Within rev-vdW-DF2, the band of the torsion of OH bonded to Si (mixed with the antisymmetric Si-O stretch of O bonded to two Si; one mode per cell) at the reacting site after the step O-H* + SiMe3(NC4H8) → O-SiMe2(NC4H8)* + CH4 on α-cristobalite SiO2(101) with 4.9 single silanols per nm² (1.6 nm² cell) (remark: such values missed their lab check in r2SCAN+rVV10; the product may have lower forms) is found to have a harmonic wavenumber of 1101 cm-1.
La substituting for Hf at the (101) twin boundary in monoclinic HfO2 (charge -1, one solute atom per 0.82 nm²) was studied in r2SCAN meta-GGA (remark: not checked against measurements; no finite-size charge correction), where its ΔE_seg for the lowest-energy segregation site, bulk HfO2 substitutional reference (negative = attractive) equals -0.83 eV.
A surface O atom (bonded to Zn, and to Sn of the adsorbate; 0.6 Å above the adsorbate-free surface's top heavy atom) beside the adsorbed product of the step O-H* + SnI4 → O-SnI3* + HI on (0001)-oriented wurtzite-phase ZnO, surface-hydroxylated to 5.6 bridging OH groups/nm² (coverage 0.92 × 10¹⁴ cm⁻²) was studied in r2SCAN ΔSCF on r2SCAN+rVV10 geometries (remark: its lab check passed, but had no case like this; the slab has an unscreened polarization field; the slab's own field lowers the top's lines by roughly 0.2 eV against the substrate's; the product may have lower forms), where its O 1s BE (vs. E_vac of the adsorbate-free surface, one-point calibration to experiment) equals 532.73 eV, its ΔBE(O 1s) vs. the substrate peak equals -0.55 eV and its O 1s XPS shift due to initial-state effects, measured from the substrate's own peak equals -0.31 eV.